Simulation summary

Formula  Space group  System  Functional  Remark  Result
gadolinium disilicate (010) surface  P2_1/c, no. 14  t_film = 11.0 Å  MACE-MPA-0+D3(BJ) (machine-learned potential)  -  surface energy per unit area 1.31 J m-2
CrThS3 (001) surface  Pnma, no. 62  t_film = 11.7 Å  TM  not the ground state  E_vac − E_VBM 4.10 eV
Sn2GeSe3 (11-20) surface  P3m1, no. 156  t_film = 8.2 Å  r²SCAN  -  surface energy per unit area 0.18 J m-2
KRhSe2  R-3m  (11-20) surface, 5.8 Å film  HSE  doubtful  work function φ 3.92 eV